Compound & Symmetry & System & Functional & Remark & Result & observed \\
\hline
TaSbS$_5$ & I4mm, #107 & - & MACE-MPA-0 (machine-learned potential) & - & volume 35 Å³/atom & - \\
tausonite (TiSrO$_3$) & - & - & GGA-PBEsol & - & energy of formation -3.2 eV/atom & formation enthalpy -3.4666 eV/atom (298 K) \\
titanium nitride Ti$_2$N & R$\bar{3}$m, #166 & - & GGA-PBEsol & - & lattice constant a 2.990 Å; lattice constant c 14.16 Å; density 4.986 g/cm³; mean distance to the nearest neighbour 2.056 Å & Ti2N (P42/mnm): density 4.913 g/cm³ (X-ray density) \\
SnSi$_5$C$_4$Ge$_2$ & P3m1, #156 & - & rev-vdW-DF2 & - & density of states within about 0.4 eV of the Fermi level 0.159 states/eV per atom & - \\
AlB$_5$P$_6$ & Amm2, #38 & - & GGA-PBE & doubtful: it includes the strain energy of another functional's geometry & energy of formation 0.1 eV/atom & - \\
Ru3Cu3Al2 & R-3m & - & GGA-PBEsol & - & density 8.963 g/cm³; mean distance to the nearest neighbour 2.457 Å; lattice constant a 4.189 Å; lattice constant c 20.03 Å; mean distance from the Ru site to its 14 nearest neighbours 2.712 Å & - \\
Al3PAs2 & P3m1 & - & B3LYP & - & calculated smallest direct gap 3.301 eV & - \\
WIrO4 & Pmmm & +1% uniaxial strain along [100] & r²SCAN & - & density of states within about 0.4 eV of the Fermi level 0.474 states/eV per atom & - \\